{"compound": "3R-MoS2", "system": "Ta(Mo), μ_i = μ_i(pure element) for every species", "method": "HSE06 hybrid DFT", "remark": "a hybrid suits this metal reservoir poorly; not checked against measurements", "ΔH_f (E_F = E_VBM + E_g/2) [eV]": -1.34, "thermodynamically stable charge state at E_F = E_VBM + E_g/2 [e]": -1, "E_form at the VBM (q = -1) [eV]": -0.68}
{"compound": "a-InGaZnO4:H_i", "system": "64 electron-trapping sites sampled, Fermi level at the CBM", "method": "r2SCAN meta-GGA", "remark": "a learned potential made the glass", "percentage of sites whose stable charge state is +1 [%]": 100}
{"compound": "ZnCl2 adsorbed on Cu(111)", "method": "rev-vdW-DF2", "remark": "some starts fell apart, so it may be short-lived", "ΔZPE_ads [eV]": 0, "Bader net charge Q_ads [e]": -0.41, "ΔΦ (after minus before adsorption) at one adsorbate per 0.9 nm² [eV]": 0.31, "highest-frequency harmonic mode of the adsorbate [cm^-1]": 265}
{"compound": "the gas-phase dissociative ionization e⁻ + AlMe2 → AlMe + CH3⁺ + 2 e⁻", "method": "r²SCAN-D4//ωB97X-D3(BJ)", "remark": "not checked against measurements", "reaction threshold energy from thermochemistry at 0 K [eV]": 12.15}
{"compound": "amorphous Al2O3 with an amorphous ZrO2 overlayer", "system": "Al atom (bonded to 3 O at 1.84 to 1.86 Å and 1 Zr at 3.18 Å; 1.6 Å from the defect's centre; 0.2 Å into the amorphous ZrO2 from the interface) at an O vacancy (charge 0; 1.7 Å into the amorphous ZrO2 from the interface) in a stack", "method": "HSE06 hybrid DFT", "remark": "one small model of the interface", "ground-state intrinsic atomic orbital (IAO) charge on the aluminum atom [e]": 0.73}
{"compound": "LaRu2As2", "space_group": "I4/mmm", "system": "geometry optimized at the r²SCAN level", "method": "r²SCAN + Boltzmann transport with a constant relaxation time", "remark": "this method missed its lab check on Hall coefficients for a constant mean free path; so anisotropic that a polycrystal's value can lie far from the mean", "295 K ordinary Hall coeff. (low field, B along a, − for electrons, + for holes) [×10⁻¹⁰ m³/C]": 2.30, "295 K low-field ordinary Hall coefficient (B along c, electrons negative, holes positive) [×10⁻¹⁰ m³/C]": -4.96, "direction-averaged ordinary low-field Hall coefficient R_H at 295 K (negative for electrons) [×10⁻¹⁰ m³/C]": -0.120}
{"compound": "CsCl-type RuSi(110) / N-terminated rock-salt TiN(111) (7 atomic planes) / CsCl-type RuSi(110) junction", "system": "stack listed bottom to top, 7:11:7 surface unit cells, maximum strain 2.6%, twist between close-packed rows of successive crystals 17° then 17°", "method": "PBEsol + Landauer transport", "remark": "the same calculation in r2SCAN missed its lab check on sharp joins of pure metals; an idealized interface", "area-specific resistance [fΩ m²]": 6.84, "average reflection probability R [%]": 74.1, "G/A (Landauer) [×10¹⁵ S/m²]": 0.1083}
{"compound": "reaction MoHCp(CO)3* → MoH(cyclo[CCHCHCHCH])(CO)3* + H* on Mo(110)", "method": "harmonic transition-state theory on optB88-vdW//rev-vdW-DF2", "remark": "the same calculation in rev-vdW-DF2 missed its lab check on barriers; a much lower path may exist; it probably has a faster way to split", "log10 k_f(200 °C) in s⁻¹": -3.4, "log10 k_f(300 °C) in s⁻¹": -0.3, "log10 k_f(400 °C) in s⁻¹": 1.8, "base-10 logarithm of the per-site reverse rate constant in s⁻¹ at 300 °C and unit coverages": -2.8, "log10 of the fraction of gas-phase collisions with the surface that lead to reaction at 300 °C": 0.0}
{"compound": "two H sitting in one O vacancy of amorphous In-Zn oxide having In:Zn = 1:5", "system": "mean of the values at the individual sites", "method": "HISS + transition-state theory with r²SCAN prefactors", "remark": "a learned potential made the glass; not checked against measurements; in r2SCAN it would probably ionise first at some sites; a larger cell would probably lower r2SCAN's barrier at most sites", "log10 rate constant (s⁻¹) for the lowest-barrier formation of H2 from two metal-bound H, q = 0, T = 100 °C": -8.0, "log10 rate constant (s⁻¹) for the lowest-barrier formation of H2 from two metal-bound H, q = 0, T = 250 °C": -1.8, "log10 rate constant (s⁻¹) for the lowest-barrier formation of H2 from two metal-bound H, q = 0, T = 400 °C": 1.7}
{"compound": "the fourth intermediate in the aqueous cleavage of the Si-N bond of SiH(NH2)2-NHSiH3 (a cluster model of hydrogen-rich nitride or polysilazane) by acid hydrolysis with H3O⁺", "system": "3 further explicit waters, etchant at 1 mol/L, associative path; at this point: adduct", "method": "B3LYP-D4/C-PCM", "Si–N(leaving group) distance [angstrom]": 1.799}
{"compound": "tetragonal P4mm PbTiO3(001) slab between two TiN(001) contacts held at the same potential", "system": "17 cation planes thick, ending in PbO, rock-salt TiN strained to fit the film, abrupt single-domain model, planes counted from the interface that the polarization points away from", "method": "r²SCAN+rVV10", "remark": "not checked against measurements; the electrode is strained by up to 8.1%", "layer-projected DOS at the Fermi energy, cation layer 7 [per eV per cation]": 0.0015, "layer-projected DOS at the Fermi energy, cation layer 8 [per eV per cation]": 0.12, "layer-projected DOS at the Fermi energy, cation layer 9 [per eV per cation]": 0.0014, "layer-projected DOS at the Fermi energy, cation layer 10 [per eV per cation]": 0.12, "layer-projected DOS at the Fermi energy, cation layer 11 [per eV per cation]": 0.0021, "layer-projected DOS at the Fermi energy, cation layer 12 [per eV per cation]": 0.19}
{"compound": "antiparallel bilayer of boron phosphide on MoS2 in AbA Ba stacking", "system": "site order bottom to top, uppercase = anion, coherently strained layers", "method": "HSE06-D3(BJ) on r²SCAN+rVV10 geometries", "remark": "not checked against measurements", "potential step (top vacuum minus bottom vacuum) [mV]": 100.7}
{"compound": "gaseous NiPr⁻", "system": "doublet, anion of: isopropylnitrene", "method": "ωB97X-D3(BJ)", "zero-point energy E_ZP [eV]": 2.514}
{"compound": "CCCC* → CCC* + C* on Ru(10-15)", "method": "optB88-vdW//rev-vdW-DF2", "remark": "not checked against measurements", "energy change of the surface reaction, each species adsorbed on its own [eV]": -0.11}
{"compound": "gaseous Sn(tBu)(NMe2)3", "system": "name: (tert-butyl)tris(dimethylamido)tin", "method": "ωB97M-V//ωB97X-D3(BJ)", "E(cation//cation) − E(cation//neutral) [eV]": -0.54}
{"compound": "bare Pt(111)", "system": "reaction Hf(NMe2)4 → Hf(NMe2)3* + NMe2* (Hf(NMe2)4 = tetrakis(dimethylamido)hafnium) at a full inhibitor layer of aniline (bound by aniline → aniline*; 1.8 per nm²), 1.67 nm² cell, gas at 10 Pa", "method": "transition-state theory on rev-vdW-DF2//r²SCAN+rVV10", "remark": "not checked against measurements; an unconfirmed saddle; other bonds change too; the inhibitors move aside, over an unknown barrier; the product can fall back, so it assumes a further step that takes 1 s; with estimated vibrations", "common logarithm of the net per-site reaction rate in s⁻¹ at 150 °C, competition from other reactions ignored": -14.9, "common logarithm of the net per-site reaction rate in s⁻¹ at 250 °C, competition from other reactions ignored": -14.2, "common logarithm of the net per-site reaction rate in s⁻¹ at 350 °C, competition from other reactions ignored": -14.8}